When a surface O atom (bonded to Si, and to Hf of the adsorbate; 0.3 Å below the adsorbate-free surface's top heavy atom) beside the adsorbed product of the step Hf-O-H* + SiH3(NiPr2) → Hf-O-SiH3* + HNiPr2 (earlier: HfCl4 binds at O-H and loses Cl as HCl, then H2O replaces the grafted group's Cl with OH, releasing HCl (three times)) on (101) face of alpha-cristobalite SiO2 carrying 4.9 hydroxyls per square nanometre as single silanols (surface coverage 0.61 nm⁻²) is calculated with r²SCAN on r²SCAN+rVV10 geometries (remark: the product may have lower forms), the Bader charge of O (ground state) is -1.45 e and the Bader charge of O (with the core hole, counting its charge) is -0.82 e.
We ran r²SCAN on O_i-Hf_In in monoclinic ZnGaInO4 in P2/m, no. 10 (Ga and Zn ordered in rows, charge -1, on the O site with 1 Zn at 1.98 Å and 3 In at 2.15 to 2.17 Å and the In site with 6 O at 2.15 to 2.21 Å, atom: O with 1 Hf at 2.04 Å, 2 Zn at 2.04 to 2.58 Å, 1 In at 2.06 Å and 4 O at 2.40 to 2.55 Å, part of the defect) and found that its Bader charge of O (ground state) is -1.26 e.
When a surface O atom (bonded to 3 Al; accepting an H bond from O; 2.9 Å below the adsorbate-free surface's top heavy atom) beside intact adsorbed SiH3Cl on amorphous Al2O3 with 7.2 OH per nm² (coverage 0.90 per nm²) is calculated with r²SCAN on r²SCAN+rVV10 geometries (remark: one small patch, and a learned potential made the glass; the surface is metastable, as it has a lower form; a bond of the surface opens), the Bader charge of O (ground state) is -1.63 e and the Bader charge of O (with the core hole, counting its charge) is -0.94 e.
When Y on Hf's site in monoclinic HfO2 in P21/c (charge -1) is calculated with r²SCAN, the Bader charge of O (one atom 3.6 Å from the defect's centre) is -1.30 e and the Bader charge of O (one atom 4.6 Å from the defect's centre) is -1.35 e.